WMoCrC3 [P-6]
functional: revTPSS
remark: doubtful: it includes the strain energy of another functional's geometry
formation energy: -0.15 eV/atom

KCa2Cd2As3 [No. 166]
functional: r2SCAN0
calculated smallest direct gap: 1.390 eV

MgHfZrIn3 [No. 139]
functional: OFR2
volume: 21.4 Å³/atom

BSCl [No. 11]
functional: RPA@r2SCAN
formation energy: -0.79 eV/atom

LaAuZnSb2 [P3m1]
functional: r²SCAN
volume: 27.9 Å³/atom

FrPtF6 [No. 166]
functional: PBEsol
formation energy: -1.76 eV/atom

In3Al3As4Sb2 [Cm]
functional: PBEsol
volume: 27.4 Å³/atom

Ca3AlN3 [No. 123], +2% [001] uniaxial strain
functional: PBEsol
remark: without LO-TO splitting
highest zone-center phonon: 938 cm-1

Sc2Te [No. 139], -3% equibiaxial strain in (001)
functional: PBEsol
lowest optical phonon at the zone centre (negative if imaginary): 91.98 cm⁻¹

Cs2Li3At5 [No. 12]
functional: HISS+SOC
calculated band gap: 3.09 eV

SrCa2Se3 [No. 164]
functional: HSE06
remark: doubtful: it includes the strain energy of another functional's geometry
formation energy: -2.22 eV/atom

Be2Zn2Se3S [No. 8]
functional: HSE06+BSE
refractive index at 589 nm with excitons: 2.694

CsScSe2 [No. 160]
functional: PET-OMat-S (machine-learned potential)
elastic constant C44: 19.25 GPa
Poisson's ratio (Hill average): 0.261
longitudinal speed of sound in a polycrystal: 3.746 km/s
transverse speed of sound in a polycrystal: 2.130 km/s
elastic Debye temperature: 227.3 K

BaCaAg2Te2F2 [No. 99]
functional: AM05
remark: doubtful: it includes the strain energy of another functional's geometry
formation energy: -1.85 eV/atom

CdCuOS [No. 129]
functional: LDA
remark: doubtful: it includes the strain energy of another functional's geometry
formation energy: -0.55 eV/atom

Na2ZnGeCl6 [R3]
functional: r²SCAN
remark: doubtful
hole mass (harmonic mean over directions): 4.694 m_e

ZrMn2O6 [No. 162]
functional: HSE06
remark: not the ground state
volume: 10.3 Å³/atom

TiMo2 [No. 65], lattice parameters set to TiNb2 values
functional: HSE06
density of states within about 0.2 eV of the Fermi level: 1.034 states/eV per atom

AlAg2 [No. 139]
functional: PBEsol
density of states within about 0.2 eV of the Fermi level: 0.221 states/eV per atom
mean Fermi velocity: 11.80 10⁵ m/s

BePbS2 [C2/m]
functional: PBEsol
remark: doubtful: the gap is so narrow that the bands may be inverted
hole mass (harmonic mean over directions): 0.402 m_e

Cd3ZnTe4 [No. 25]
functional: PBEsol
calculated band gap: 0.72 eV

In3Al2N5 [No. 44]
functional: PBEsol
lowest optical phonon at the zone centre (negative if imaginary): 85.63 cm⁻¹
mean lattice thermal conductivity at 300 K: 55.12 W/(m K)
mean lattice thermal conductivity at 300 K with a single isotope of each element: 55.55 W/(m K)

Rb2SrMgBi2 [P-4m2]
functional: r²SCAN
remark: without LO-TO splitting
highest zone-center phonon: 178 cm-1

Nb2RuMo [Pmmm]
functional: HSE06
calculated band gap: 0.00 eV

AgAl5 [P-62m]
functional: WC
calculated band gap: 0.00 eV

ZnCdP4 [No. 7]
functional: BEEF-vdW
formation energy: -0.17 eV/atom

NiZrO3 [No. 148]
functional: PBEsol
largest spin moment on one atom: 1.559 μB

Ge4SSeTe2 [R3m], -0.5% biaxial strain in the (0001) plane
functional: PET-OMat-S (machine-learned potential)
remark: without LO-TO splitting
highest zone-center phonon: 234 cm-1

TiTaGe [No. 59]
functional: optB88-vdW
density of states within about 0.2 eV of the Fermi level: 0.677 states/eV per atom

Fr2AgGaF6 [No. 225]
functional: mTASK
electron effective mass: 0.52 m_e

Sc2S [No. 129]
functional: PBEsol
formation energy: -1.33 eV/atom

ScAl4As5 [No. 82]
functional: MACE-MPA-0 (machine-learned potential)
volume: 24.4 Å³/atom